r²SCAN+rVV10 gives C16H17ClN4OS in P-1, #2 an electron mass (at 12° from [110]) of 6.6 m_e and an electron mass (at 23° from [1−10]) of 6.8 m_e.
r²SCAN gives Cu2CdSiSe4 in I-42m an electron mass (in the ab plane) of 0.12 m_e and an electron mass (along c) of 0.12 m_e.
r²SCAN predicts that PuCoSbH in P3m1 has an electron mass (in the ab plane) of 3.5 m_e and an electron mass (along c) of 15 m_e.
r²SCAN+rVV10 gives CdMgK2Sb2 in P-4m2, #115 an electron mass (in the ab plane) of 0.14 m_e and an electron mass (along c) of 0.55 m_e.
r²SCAN predicts that PaLi4Se4 in C2/m, #12 has an electron mass (along b) of 2.9 m_e.
r²SCAN gives U2SiO8·2H2O in Fddd an electron mass (along b) of 12 m_e, an electron mass (along a) of 24 m_e and an electron mass (along c) of 48 m_e.
r²SCAN gives AgMgAlCl6 in P-31c an electron mass (in the ab plane) of 0.40 m_e and an electron mass (along c) of 0.37 m_e.
r²SCAN+rVV10 gives C2H5ClCuO4 in P21/c an electron mass (at 2° from a) of 7.4 m_e and an electron mass (along b) of 17 m_e.